First-principles data

formula, symmetry, system, method, intragranular κ_lat along the a axis (grain size 100 nm) [W m⁻¹ K⁻¹], κ_L along b in a single 100 nm grain [W m⁻¹ K⁻¹], κ_L along c in a single 100 nm grain [W m⁻¹ K⁻¹]
Ba4In2Se2S5, P4/mbm, at 300 kelvin, r²SCAN+rVV10, 1.1, 1.1, 0.99
Li2WO3(TeO3), P21/c, at 300 K, r2SCAN meta-GGA, 2.2, 1.4, 1.7
ZrNb3O6, R-3, at 600 K, r2SCAN meta-GGA, 3.3, 3.3, 3.8
Cs2MnF5, P4/mmm, at 300 kelvin, r²SCAN+U, 0.64, 0.64, 1.4